Q: What does LAK on r²SCAN geometries give for an In atom (bonded to 5 O; to 6 O without the defect; 3.47 Å from the defect) at an O vacancy (charge +2; the missing O was bonded to 4 In; nearest metals In at 2.3 Å, In at 2.7 Å, In at 2.7 Å, In at 2.9 Å and In at 3.5 Å) in a-InZnO (In:Zn = 5:1) (remark: such values missed their lab check, which had only other elements; a learned potential made the glass; includes a lasting rearrangement of the glass; the sign means little, as η is near 1)?
A: The ¹¹⁵In quadrupolar coupling constant C_Q is 258 MHz.

Task: estimate the rev-vdW-DF2 result for the reaction RhCl(CO)2* → RhCl(CO)* + CO* on Si-terminated MnP-type RhSi(011) (axes b < a < c) precovered with 12.6 Si per nm² (1.58 nm² cell) (remark: this method missed its lab check on clean surfaces' barriers; the search may have missed a lower arrangement of the layer; only an estimate, as no saddle converged).
Answer: Ea,app (from the gas-phase reactant) -1.98 eV and transition-state energy relative to that on the clean surface, both referenced to the gas phase 1.04 eV

Task: estimate the r²SCAN+rVV10 result for a vacuum-separated HfO2 (001) slab containing 6 cation planes and constructed from the antipolar orthorhombic structure (space group Pbca) (orientation indexed to a 10.0 × 5.2 × 5.0 Å cell, clean slab, 1 substitutional Si at Hf sites in each 52 Å² lateral cell, dopants one cation layer below the surface) (remark: not checked against measurements; includes a lasting rearrangement of the host).
Answer: Si incorporation energy with uptake of α-cristobalite SiO2 and release of monoclinic HfO2 0.576 eV per Si and change in E_vac(dopant side) − E_vac(far side) due to doping -0.34 eV

Task: estimate the HSE06 ΔSCF on r²SCAN+rVV10 geometries result for a surface O atom (bonded to Hf, and to Si of the adsorbate; accepting an H bond from O; level with the adsorbate-free surface's top heavy atom) beside the adsorbed product of the step O-H* + SiH3(NSi2H6) → O-SiH3* + disilazane on hydroxylated monoclinic HfO2(-111) surface (2.3 terminal OH/nm², 2.3 bridging OH/nm²) (coverage = 0.76/nm2) (remark: its lab check passed, but had no case like this; the product may have lower forms).
Answer: EB(O 1s) (adsorbate-free surface E_vac = 0, calibrated to one experimental line) 535.33 eV and oxygen 1s core-electron binding energy shift (ΔCEBE) from the same level in the substrate 0.14 eV

Task: estimate the r2SCAN result for a Zn atom (bonded to 4 O; 3.92 Å from the defect) at interstitial H (charge -1; as H on metal; nearest metals Zn at 1.6 Å, Zn at 1.8 Å, Ga at 2.9 Å, Zn at 3.2 Å and Zn at 3.3 Å) in a-GaZnO (Ga:Zn = 1:1) (remark: not checked against measurements; a learned potential made the glass; usually not the lowest form at this charge; without the cell's charged background, about 0.2 eV higher per unit of positive charge; with the core hole its sign may differ).
Answer: Zn 1s binding energy shift without final-state effects, relative to the Zn average in the defect-free film -0.06 eV and Zn 1s binding energy shift in the initial-state approximation, relative to the same atom without the defect -0.10 eV

Task: estimate the PBEsol on r²SCAN geometries result for dissolved Cd in RhAl [Pm-3m] (rich limits set by the pure elements or spontaneous vacancies, ignoring other compounds) (remark: the same calculation in r2SCAN missed its lab check).
Answer: equilibrium activation energy for diffusion by the Al vacancy mechanism, relative to its most stable site (Rh-rich limit) 2.30 eV and equilibrium activation energy for diffusion by the Al vacancy mechanism, relative to its most stable site (Al-rich limit) 4.26 eV

Q: What does harmonic transition-state theory on optB88-vdW//rev-vdW-DF2 give for the reaction Al(acac)Cl2* → Al(acac)Cl* + Cl* on Al/Cu-terminated η2-CuAl(001) (axes b < c < a) (acac: acetylacetonate) (remark: the same calculation in rev-vdW-DF2 missed its lab check on barriers; the saddle has no imaginary mode on a rigid slab)?
A: The log₁₀ of the forward rate constant kf (s⁻¹) at 200 °C is 12.3, the log₁₀ of the forward rate constant kf (s⁻¹) at 300 °C is 12.3, the log₁₀ of the forward rate constant kf (s⁻¹) at 400 °C is 12.4, the log₁₀(k_−1/s⁻¹), reverse step, per site with θ = 1 for each reacting adsorbate, T = 300 °C is 9.4 and the base-10 logarithm of the reactive sticking coefficient at 300 °C is 0.0.

Task: estimate the LAK on r²SCAN geometries result for an O atom (bonded to 2 In and 1 Ga; to 2 In and 2 Ga without the defect; 3.78 Å from the defect) at interstitial H (charge -1; as H on metal; nearest metals In at 1.8 Å, In at 3.0 Å, Ga at 3.1 Å, Ga at 3.2 Å and Ga at 3.2 Å) in amorphous indium gallium zinc oxide with an atomic ratio of In:Ga:Zn = 1:4:1 (remark: such values missed their lab check; a learned potential made the glass; usually not the lowest form at this charge; includes a lasting rearrangement of the glass; the sign means little, as η is near 1).
Answer: nuclear quadrupole coupling constant C_Q of ¹⁷O -2.78 MHz